r2SCAN+rVV10 run on hafnium silicon oxynitride glass (Hf0.87Si0.13O1.797N0.135) (remark: a learned potential made the glass) finished: isochoric specific heat capacity from harmonic phonons at 500 K = 0.338 J/(g K), isochoric specific heat capacity from harmonic phonons at 600 K = 0.351 J/(g K)
r2SCAN+rVV10 run on hafnium yttrium aluminum oxynitride glass (Hf0.6Y0.22Al0.18O1.309N0.327) (remark: a learned potential made the glass) finished: isochoric specific heat capacity from harmonic phonons at 500 K = 0.372 J/(g K), isochoric specific heat capacity from harmonic phonons at 600 K = 0.385 J/(g K)
r2SCAN meta-GGA run on non-crystalline Fe0.6Co0.28B0.06Zr0.06 (remark: a learned potential made the glass) finished: isochoric specific heat capacity from harmonic phonons at 100 K = 0.234 J/(g K), isochoric specific heat capacity from harmonic phonons at 150 K = 0.318 J/(g K), isochoric specific heat capacity from harmonic phonons at 200 K = 0.362 J/(g K), isochoric specific heat capacity from harmonic phonons at 250 K = 0.387 J/(g K), isochoric specific heat capacity from harmonic phonons at 300 K = 0.402 J/(g K), isochoric specific heat capacity from harmonic phonons at 400 K = 0.419 J/(g K)
r2SCAN+rVV10 run on Se0.36As0.32Ge0.32 glass (remark: a learned potential made the glass) finished: isochoric specific heat capacity from harmonic phonons at 500 K = 0.323 J/(g K), isochoric specific heat capacity from harmonic phonons at 600 K = 0.325 J/(g K)
r2SCAN meta-GGA run on Zr-N-Ir glass (40 at.% N and 10 at.% Ir, balance Zr) (remark: a learned potential made the glass) finished: isochoric specific heat capacity from harmonic phonons at 500 K = 0.329 J/(g K), isochoric specific heat capacity from harmonic phonons at 600 K = 0.336 J/(g K)
r2SCAN meta-GGA run on non-crystalline Nb0.78Ge0.22 (remark: a learned potential made the glass) finished: isochoric specific heat capacity from harmonic phonons at 500 K = 0.276 J/(g K), isochoric specific heat capacity from harmonic phonons at 600 K = 0.278 J/(g K)
r2SCAN+rVV10 run on Te0.59Sb0.21Ge0.1Se0.1 glass (remark: a learned potential made the glass) finished: isochoric specific heat capacity from harmonic phonons at 100 K = 0.176 J/(g K), isochoric specific heat capacity from harmonic phonons at 150 K = 0.195 J/(g K), isochoric specific heat capacity from harmonic phonons at 200 K = 0.203 J/(g K), isochoric specific heat capacity from harmonic phonons at 250 K = 0.207 J/(g K), isochoric specific heat capacity from harmonic phonons at 300 K = 0.210 J/(g K), isochoric specific heat capacity from harmonic phonons at 400 K = 0.212 J/(g K)
r2SCAN+rVV10 run on Ge0.5Te0.38Sn0.12 glass (remark: a learned potential made the glass) finished: isochoric specific heat capacity from harmonic phonons at 100 K = 0.190 J/(g K), isochoric specific heat capacity from harmonic phonons at 150 K = 0.219 J/(g K), isochoric specific heat capacity from harmonic phonons at 200 K = 0.232 J/(g K), isochoric specific heat capacity from harmonic phonons at 250 K = 0.239 J/(g K), isochoric specific heat capacity from harmonic phonons at 300 K = 0.243 J/(g K), isochoric specific heat capacity from harmonic phonons at 400 K = 0.246 J/(g K)
r2SCAN+rVV10 run on Ta0.37La0.36Hf0.27O2 glass (remark: a learned potential made the glass) finished: isochoric specific heat capacity from harmonic phonons at 100 K = 0.135 J/(g K), isochoric specific heat capacity from harmonic phonons at 150 K = 0.194 J/(g K), isochoric specific heat capacity from harmonic phonons at 200 K = 0.238 J/(g K), isochoric specific heat capacity from harmonic phonons at 250 K = 0.270 J/(g K), isochoric specific heat capacity from harmonic phonons at 300 K = 0.294 J/(g K), isochoric specific heat capacity from harmonic phonons at 400 K = 0.325 J/(g K)
r2SCAN+rVV10 run on Se0.49In0.19Sb0.19Ge0.13 glass (remark: a learned potential made the glass) finished: isochoric specific heat capacity from harmonic phonons at 100 K = 0.202 J/(g K), isochoric specific heat capacity from harmonic phonons at 150 K = 0.233 J/(g K), isochoric specific heat capacity from harmonic phonons at 200 K = 0.247 J/(g K), isochoric specific heat capacity from harmonic phonons at 250 K = 0.254 J/(g K), isochoric specific heat capacity from harmonic phonons at 300 K = 0.258 J/(g K), isochoric specific heat capacity from harmonic phonons at 400 K = 0.262 J/(g K)
r2SCAN+rVV10 run on amorphous Si76Na24 oxide (remark: a learned potential made the glass; the cells have voids) finished: isochoric specific heat capacity from harmonic phonons at 100 K = 0.313 J/(g K), isochoric specific heat capacity from harmonic phonons at 150 K = 0.468 J/(g K), isochoric specific heat capacity from harmonic phonons at 200 K = 0.593 J/(g K), isochoric specific heat capacity from harmonic phonons at 250 K = 0.695 J/(g K), isochoric specific heat capacity from harmonic phonons at 300 K = 0.779 J/(g K), isochoric specific heat capacity from harmonic phonons at 400 K = 0.908 J/(g K)
r2SCAN meta-GGA run on non-crystalline Cu0.64La0.23Al0.13 (remark: a learned potential made the glass) finished: isochoric specific heat capacity from harmonic phonons at 500 K = 0.322 J/(g K), isochoric specific heat capacity from harmonic phonons at 600 K = 0.324 J/(g K)
r2SCAN+rVV10 run on Sn0.54Mg0.26Ga0.2O1.64 glass (remark: a learned potential made the glass) finished: isochoric specific heat capacity from harmonic phonons at 500 K = 0.528 J/(g K), isochoric specific heat capacity from harmonic phonons at 600 K = 0.547 J/(g K)
r2SCAN+rVV10 run on amorphous Si54N25H21 at 2.555 g/cm³ (remark: a learned potential made the glass) finished: isochoric specific heat capacity from harmonic phonons at 500 K = 1.01 J/(g K), isochoric specific heat capacity from harmonic phonons at 600 K = 1.08 J/(g K)
r2SCAN+rVV10 run on Al0.73La0.16Ti0.11O1.55 glass (remark: a learned potential made the glass) finished: isochoric specific heat capacity from harmonic phonons at 100 K = 0.202 J/(g K), isochoric specific heat capacity from harmonic phonons at 150 K = 0.332 J/(g K), isochoric specific heat capacity from harmonic phonons at 200 K = 0.444 J/(g K), isochoric specific heat capacity from harmonic phonons at 250 K = 0.534 J/(g K), isochoric specific heat capacity from harmonic phonons at 300 K = 0.604 J/(g K), isochoric specific heat capacity from harmonic phonons at 400 K = 0.698 J/(g K)
r2SCAN meta-GGA run on non-crystalline Co0.81Zr0.19 (remark: a learned potential made the glass) finished: isochoric specific heat capacity from harmonic phonons at 500 K = 0.374 J/(g K), isochoric specific heat capacity from harmonic phonons at 600 K = 0.377 J/(g K)
r2SCAN+rVV10 run on amorphous Zr37La31Al25Nb7 oxide (remark: a learned potential made the glass) finished: isochoric specific heat capacity from harmonic phonons at 100 K = 0.180 J/(g K), isochoric specific heat capacity from harmonic phonons at 150 K = 0.274 J/(g K), isochoric specific heat capacity from harmonic phonons at 200 K = 0.346 J/(g K), isochoric specific heat capacity from harmonic phonons at 250 K = 0.400 J/(g K), isochoric specific heat capacity from harmonic phonons at 300 K = 0.440 J/(g K), isochoric specific heat capacity from harmonic phonons at 400 K = 0.490 J/(g K)
r2SCAN+rVV10 run on zirconium hafnium barium oxynitride glass (Zr0.54Hf0.38Ba0.08O1.28N0.427) (remark: a learned potential made the glass) finished: isochoric specific heat capacity from harmonic phonons at 100 K = 0.141 J/(g K), isochoric specific heat capacity from harmonic phonons at 150 K = 0.211 J/(g K), isochoric specific heat capacity from harmonic phonons at 200 K = 0.265 J/(g K), isochoric specific heat capacity from harmonic phonons at 250 K = 0.305 J/(g K), isochoric specific heat capacity from harmonic phonons at 300 K = 0.335 J/(g K), isochoric specific heat capacity from harmonic phonons at 400 K = 0.371 J/(g K)
r2SCAN meta-GGA run on amorphous Fe68B16Si16 (remark: a learned potential made the glass) finished: isochoric specific heat capacity from harmonic phonons at 500 K = 0.531 J/(g K), isochoric specific heat capacity from harmonic phonons at 600 K = 0.540 J/(g K)
r2SCAN+rVV10 run on Al0.85Hf0.15O1.57 glass (remark: a learned potential made the glass) finished: isochoric specific heat capacity from harmonic phonons at 500 K = 0.721 J/(g K), isochoric specific heat capacity from harmonic phonons at 600 K = 0.758 J/(g K)
r2SCAN+rVV10 run on Si0.79Ti0.13Al0.08O1.96 glass (remark: a learned potential made the glass) finished: isochoric specific heat capacity from harmonic phonons at 500 K = 0.946 J/(g K), isochoric specific heat capacity from harmonic phonons at 600 K = 1.01 J/(g K)
r2SCAN+rVV10 run on Zn0.46Ga0.32Sn0.22O1.38 glass (remark: a learned potential made the glass) finished: isochoric specific heat capacity from harmonic phonons at 500 K = 0.532 J/(g K), isochoric specific heat capacity from harmonic phonons at 600 K = 0.548 J/(g K)
r2SCAN meta-GGA run on non-crystalline W0.62Ta0.27Ni0.11 (remark: a learned potential made the glass; some cells are partly ordered) finished: isochoric specific heat capacity from harmonic phonons at 100 K = 0.105 J/(g K), isochoric specific heat capacity from harmonic phonons at 150 K = 0.126 J/(g K), isochoric specific heat capacity from harmonic phonons at 200 K = 0.134 J/(g K), isochoric specific heat capacity from harmonic phonons at 250 K = 0.139 J/(g K), isochoric specific heat capacity from harmonic phonons at 300 K = 0.141 J/(g K), isochoric specific heat capacity from harmonic phonons at 400 K = 0.144 J/(g K)
r2SCAN+rVV10 run on amorphous Si52Al48 oxynitride with 16% N (remark: a learned potential made the glass) finished: isochoric specific heat capacity from harmonic phonons at 500 K = 0.988 J/(g K), isochoric specific heat capacity from harmonic phonons at 600 K = 1.05 J/(g K)